{"formula": "the reaction RhCp(CO)2* → RhCp(CO)* + CO* on Rh(211) precovered with 11.2 H per nm²", "case": "1.78 nm² cell", "xc": "rev-vdW-DF2", "Rh-C distance in the transition state (breaking bond) [Å]": 2.61, "magnitude of the transition state's imaginary frequency (rigid slab) [cm-1]": 105, "net Bader charge on the adsorbate in the transition state [e]": -0.41, "zero-point correction to the forward barrier [eV]": -0.03}